We ran r²SCAN on the point defect Ge_B in monoclinic AgBa2B2O6 (space group C2/m) (1 in 6) and found that its ΔE_sub is 2.34 eV. We ran SOGGA on hexagonal InPtSr (10-10) (space group P-62m) (13.1 Å film) and found that its work function φ is 2.55 eV. When orthorhombic HfCaS3 (space group Pnma) is calculated with HSEsol, the computed E_gap is 2.20 eV. When rhombohedral BiTaLi2O6 (space group R3) is calculated with GGA-PBEsol (remark: doubtful), the computed max. energy gap near EF is 1.732 eV. When the point defect Hf_Ti in hexagonal Co3Ti2Si (space group P63/mmc) (1 in 12) is calculated with GGA-PBEsol, the near-Fermi-level density of states (DOS, window half-width ≈ 0.4 eV) is 1.051 states/eV per atom. We ran r²SCAN on tetragonal CuPt2Hf (space group I4/mmm) and found that its volume is 15.4 A^3/atom. When hexagonal IrLa (10-10) (space group P63/mmc) (15.4 Å film) is calculated with HSE06, the work function φ is 2.08 eV. When a (010) film of Ba2YS3 (about 13 Å thick (on the ordered crystal's own axes), with Se for the outermost S) is calculated with r²SCAN, the work function φ is 2.64 eV.